Calculated properties

Task: estimate the rMS-RPBEl result for Hf substituting for Ca in CaV2O5 in P21/m (1 in 4) (remark: doubtful: it includes the strain energy of another functional's geometry).
Answer: substitution energy 0.80 eV

Q: What does PET-OMAD-S (machine-learned potential) give for Zn2Hg2CdTe5 in I-4m2?
A: The shear modulus (Hill average) is 15.69 GPa, the Young's modulus (Hill average) is 41.93 GPa, the elastic constant C11 is 66.55 GPa, the elastic constant C12 is 23.21 GPa, the elastic constant C13 is 37.30 GPa and the elastic constant C33 is 56.50 GPa.

Task: estimate the PET-OMat-S (machine-learned potential) result for Ni5FeMn4 in P4/mmm.
Answer: lowest optical phonon at the zone centre (negative if imaginary) 74.01 cm⁻¹

Q: What does DFT (PBEsol) give for LuLi3Ag2 in C2/m?
A: The bulk modulus is 41 GPa.

Q: What does DFT (PBEsol) give for neutral antisite Bi on the Pd sublattice (Bi_Pd) (site 5 of 5) in BiAuPd14 in P4/mmm (pure-element reservoirs, 32-atom supercell)?
A: The formation energy is -0.69 eV.

Task: estimate the hybrid DFT (HSE06) result for HgCd4S4Se in Cm.
Answer: formation energy -0.67 eV per atom

Q: What does DFT (LDA) give for CuSiAsS (11-20) in R3m (3.8 Å thick layer)?
A: The computed smallest direct gap is 1.296 eV.

Task: estimate the hybrid DFT (HSE06) result for MnRe3Al2 in Amm2 (remark: doubtful: it includes the strain energy of another functional's geometry).
Answer: energy of mixing from Mn2Al and Re2Al in the I4/mmm structure 33.56 meV/atom

Task: estimate the SOGGA result for the (10-10) surface of Sc2PdGa3 in P63/mmc (9.1 Å film).
Answer: density of states within about 0.2 eV of the Fermi level 0.794 states/eV per atom

Q: What does DFT (PBEsol) give for the (001) surface of TiGe in Cmcm (5.5 Å film)?
A: The surface energy is 1.69 J/m².

Q: What does DFT (r2SCAN) give for Sn3HfZn4O12 in P-1 (remark: doubtful: the cell and its end members may not have kept one structure)?
A: The energy of mixing from ZnHfO3 and ZnSnO3 in the Pnma structure is -0.106 meV/atom.

Task: estimate the DSH result for Ta incorporated on the Y sublattice (Ta_Y) in 2H-CuYO2 (1/8 substitution) (remark: doubtful: the moment doesn't fit the electron count, so bands are partly filled on this k-mesh).
Answer: computed widest gap near the Fermi level 1.780 eV, computed gap between filled and empty levels 0.000 eV, net spin moment of the cell 1.5 μB and largest spin moment on one atom 0.709 μB
When undoped CuYO2 (phase not stated) is measured, the optical gap is 3.5 eV.

Q: What does DFT (r2SCAN) give for MoNbN (11-20) in P3m1 (7.7 Å thick layer)?
A: The mean distance to the nearest neighbour is 2.054 Å, the distance between the film's outermost nuclei is 6.263 Å and the shortest distance between two atoms is 2.002 Å.

Task: estimate the PBEsol+D3(BJ) result for Ge substituting for P in Al4PAs3 in I-42m (1 in 5) (remark: doubtful).
Answer: net spin moment of the cell 0.000 μB and largest spin moment on one atom 0.000 μB

Task: estimate the MACE-MPA-0 (machine-learned potential) result for a neutral N-on-C antisite in Ti3CrCN3 in R3m (32-atom cell, from the pure elements).
Answer: formation energy -1.60 eV

Q: What does r2SCAN+D3(BJ)-ATM give for RuMo7N8 in P3m1?
A: The density of states within about 0.4 eV of the Fermi level is 0.355 states/eV per atom.